| compound | space group | system | method | remark | result |
|---|---|---|---|---|---|
| an extra Co atom in amorphous ZrO2 | - | charge +1, Fermi level at mid-gap, mean over cells' lowest sites | r²SCAN+rVV10 on r²SCAN geometries | not checked against measurements; a learned potential made the glass | dissolution energy relative to bulk Co 0.18 eV; formation energy with μ_Co set to the energy of an isolated Co atom -4.71 eV |
| Ta4N5 | I4/m | Zr on Ta's site, rich limits set by the pure elements or spontaneous vacancies, ignoring other compounds | optB86b-vdW on r²SCAN geometries | not checked against measurements | solution energy of Zr under Ta-rich conditions, relative to bulk Zr -1.19 eV; solution energy of Zr under N-rich conditions, relative to bulk Zr -3.74 eV |